1. ScZrPd2Sn2 (space group R3m, #160): r²SCAN Im ε_inter at ħω = 0.5 eV 30, Im ε_inter at ħω = 0.75 eV 11, Im ε_inter at ħω = 1 eV 4.6, Im ε_inter at ħω = 1.25 eV 2.8, Im ε_inter at ħω = 1.5 eV 6.1, Im ε_inter at ħω = 2 eV 13
2. NbMnB2 (space group Pnma): r²SCAN plasma energy 2.35 eV, rms band velocity at the Fermi level 2.48 ×10⁵ m/s, ρλ 23.5 ×10⁻¹⁶ Ω m², min. plasma freq. 1.99 eV, largest principal plasma frequency 2.55 eV, figure of merit ρλ along the optimal transport axis 19.8 ×10⁻¹⁶ Ω m²
3. TiCl4 (space group P21/c): r2SCAN+rVV10 electron DOS mass m_de 18 m_e, electron effective density of states (Nc) at 300 K 1.9e+21 per cm³, energy separation to the next conduction band 0.00 eV, hole effective mass m_h* 8.0 m_e, density-of-states mass m_d* for holes 10 m_e, N_v at 300 K 7.9e+20 per cm³
4. Sr2AgNpS5 (space group Cmc2_1, #36): r²SCAN E_hull 69 meV per atom, E_coh 4.54 eV/atom, density ρ 5.14 g/cm^3, ΔE_f with SOC -1.701 eV/atom